Calculated properties

Crystal	Space group	System	Functional	Remark	Result
β-Ga2O3	C2/m	Be on Ga's site next to F on O's site, charge +1, spin 1/2, on the Ga site with 4 O at a mean 1.84 Å and the O site with 3 Ga at a mean 1.91 Å, about C1 symmetry, nucleus: O with 1 Be at 1.74 Å and 2 Ga at 1.93 to 2.13 Å, with the most spin	HSE	-	smallest-magnitude principal value of the ¹⁷O hyperfine tensor 49.1 MHz; ¹⁷O HFC principal value A$_{ii}$ (second largest in magnitude) 50.9 MHz; ¹⁷O A-tensor eigenvalue of largest magnitude -301 MHz; core spin-polarisation contribution to A$_{iso}$(¹⁷O) 100 MHz
H$_2$ adsorbed on Al-terminated Al$_3$Ta(110) precovered with 8.6 Cl per nm²	-	1.4 nm² cell	optB88-vdW//rev-vdW-DF2	the same calculation in rev-vdW-DF2 missed its lab check on clean surfaces; the surface itself rearranges; the layer has a lower arrangement that the search missed; may include a further rebuilding of the surface	ΔE$_{ads}$ (negative for stable adsorption) -0.09 eV; ΔE$_{ads}$ relative to the clean surface (positive = weaker adsorption) -0.02 eV
reaction Cu(hfac)(cod)* → Cu(cyclo[CCH2CH2CHCHCH2CH2CH])(hfac)* + H* on Al-terminated θ-CuAl2(001) precovered with 21.9 Cu per nm²	-	1.83 nm² cell, cod: 1,5-cyclooctadiene, hfac: hexafluoroacetylacetonate	r2SCAN+rVV10//rev-vdW-DF2	the same calculation in rev-vdW-DF2 missed its lab check on clean surfaces' barriers; the surface itself rearranges; counts from the reactant's rearranged layer; the layer is metastable; the clean surface was searched harder than the layer; it binds differently on the clean surface	TS energy shift, covered minus clean surface, gas-referenced -0.15 eV
the aqueous cleavage of the Si-Br bond of Si(SiH3)3-Br (a cluster model of silicon after a halogen's etch) by F⁻	-	1 further explicit water, etchant at 1 mol/L, associative path	DLPNO-CCSD(T)/CBS//B3LYP-D4 plus ωB97M-V/SMD solvation	this method missed its lab check; rough, as its top isn't a saddle; with so few waters the barrier may be far off	Gibbs energy of activation at 25 °C taken as the largest increase from the reactants or any preceding minimum 27.9 kJ/mol; per-bond log10 TST rate (rate in s⁻¹) for 1 M etchant at T = 25 °C 7.9
GaAs	F$\bar{4}$3m	substitutional Be on the Ga site at the Ga-core vacancy-type Frank partial, Burgers vector 1/3⟨111⟩, line along ⟨110⟩, fault plane (111), lowest core structure found, one defect per 16.0 Å of line	r²SCAN	this method missed its lab check in Si; includes the potential of a charged line, which depends on the cell	binding energy to the dislocation (positive = attractive) at a Fermi level 0.09 eV above the VBM 0.39 eV; binding energy to the dislocation (positive = attractive) at a Fermi level 0.85 eV above the VBM 0.13 eV
(01$\bar{1}$2) face of α-AlF$_3$ after addition of one AlF$_3$ formula unit	-	ligand transfer F* + BBr3 → Br* + BFBr2, which hands Br to the added Al atom (originally bonded to 5 F), 1.92 nm² cell	rev-vdW-DF2//r2SCAN+rVV10	r2SCAN+rVV10 missed its lab check on barriers; a more strongly bound state lies off this path; the barrier may be largely the molecule's release from another site	overall barrier including desorption (largest rise from any state to a later one) 0.84 eV
Si2CN4	Aea2	interstitial Mo	G0W0 from r2SCAN + r2SCAN relaxation energies	a lower state may be missing; less sure for a partly filled d or f shell; the host's gap may be too narrow; not converged with the cell's size; not checked against measurements	(0/+1) charge transition level above the VBM 2.68 eV; (−1/0) charge transition level above the VBM 4.20 eV
diamond cubic Si	Fd$\bar{3}$m	tellurium on a lattice site adjacent to sulfur on a lattice site, charge +1, nearly C3v symmetry, atom: the defect's S, with 3 Si as neighbours	PBEsol at r2SCAN's lattice	-	ω$_E$ (stiffest axis, all other atoms clamped, 64-site cell, 1 k-point) 290 1/cm
gaseous AlCl2(SH)	-	name: dichloro(sulfanyl)aluminium	binary-encounter-Bethe (BEB) theory on G0W0 levels//ωB97X-D3(BJ)	not checked against measurements	total electron-impact ionization cross section at 100 eV 12.5 Å²; total electron-impact ionization cross section at 200 eV 9.45 Å²; total electron-impact ionization cross section at 500 eV 5.31 Å²; total electron-impact ionization cross section at 1000 eV 3.16 Å²
wurtzite AlN	-	molybdenum substitutional on aluminum, charge -1, 4 unpaired electrons, no free-carrier scattering, 1e20 defects/cm³, averaged over directions	PBEsol (partly with r2SCAN force constants) + T-matrix and Boltzmann transport	the same calculation in r2SCAN missed its lab check on dopants that give free carriers; the defect's scattering is probably a little low; leaves out scattering by the defect's spin or reorientation; rough, as an atom is too loosely held to be harmonic; rough, as its distortion may be an artifact of one k-point	κ$_L$ reduction at 300 K 69 %; 1/κ$_{defective}$ − 1/κ$_{pristine}$ at 300 K 7.3 m K/kW
N-adatom 2×2 surface of GaN(0001), covered with H	-	neutral Sb atom on N's site, 1.05 nm² cell	r2SCAN+rVV10	this method missed its lab check; includes a rearrangement of the surface	energy change on moving the atom from the sixth atomic layer into an adatom's place, negative if favourable -5.81 eV; 6th-to-2nd-layer segregation energy, negative when segregation is favoured -6.52 eV; E(layer 4) − E(layer 6) -0.56 eV
CH$_3$CH(CH$_3$)NH$_2$* → CH$_3$CH(CH$_2$)NH$_2$* + H* on the Al-terminated NiAl(100) surface	-	-	optB88-vdW//rev-vdW-DF2	the same calculation in rev-vdW-DF2 missed its lab check	activation barrier relative to the adsorbed reactant 1.06 eV; TS energy vs. gas-phase reactant -0.50 eV
ferroelectric orthorhombic HfO$_2$	-	interstitial iron atom	HSE	-	closest iron–oxygen distance, charge state -1 1.94 angstrom; closest iron–oxygen distance, charge state -2 2.08 angstrom
amorphous oxide of In and Zn in the atomic ratio 1:5	-	O atom (bonded to 1 In and 3 Zn at 1.96 to 2.12 Å), defect-free, quenched sample 5	r2SCAN with semicore states	such values missed their lab check; a learned potential made the glass	nuclear quadrupole coupling constant C_Q of ¹⁷O 1.97 MHz
amorphous InGaZnO_x (In/Ga/Zn molar ratio 1/3/2)	-	O atom (bonded to 2 Ga and 1 Zn; 2.79 Å from the defect) at an O vacancy (charge +2; the missing O was bonded to 1 In and 2 Ga; nearest metals Ga at 2.4 Å, In at 2.5 Å, Ga at 2.5 Å, Zn at 2.9 Å and Zn at 3.3 Å)	LAK on r2SCAN geometries	such values missed their lab check; a learned potential made the glass	nuclear quadrupole coupling constant C_Q of ¹⁷O 3.52 MHz
BN	F-43m	interstitial B, net spin 0 μB at charge +3 and 1 μB at charge +2	DD-r2SCAN	one charge is never the lowest (negative U); one vibration describes it poorly; from an extrapolated curve; such barriers missed their lab check, and real ones can be far lower	classical e⁻ capture barrier (CCD curve crossing, q$_{initial}$ = +3) 0.04 eV; ΔE$_b$ for e⁻ capture (Marcus), initial charge state +3 0.05 eV